Computed values

freestanding HfO$_{2}$ membrane with (101) faces and 5 cation layers, derived from the tetragonal P42/nmc polymorph, indexed on a 3.6 × 3.6 × 5.2 Å cell, with 5 H2O taken up on each face per 45 Å² cell
functional: r2SCAN+rVV10
remark: not checked against measurements; it may have no barrier to the lower form; only metastable
average Bader charge of surface H$_{2}$O bonded to 1 cation: -0.02 e